Simulation summary

Formula; Space group; Functional; Calculated gap between occupied and unoccupied bands at the sampled k-points (may overestimate the band gap, reported as 0 below 0.1 eV) [eV]
BaCr2Si2O8; P-3m1; PBE+U; 2.08